Calculated properties

LAK ΔSCF on r2SCAN geometries run on TiN(001)/a-Al2O3/TiN(001) (+5.2 O/nm²), Al atom (bonded to 3 O at 1.75 to 1.86 Å and 1 N at 1.83 Å; bonded to the added N; 2.9 Å into the amorphous Al2O3 from the electrode's outer plane) at N on O's site (1.9 Å into the amorphous Al2O3 from the electrode's outer plane) in a stack (remark: atoms' shifts narrowly missed their lab check; one small model of the interface; the stack has a lower, rebuilt form; the oxide's binding energies are probably too high) finished: Al 2p XPS peak position in binding energy (EF = 0, calibrated to one measured peak) = 73.58 eV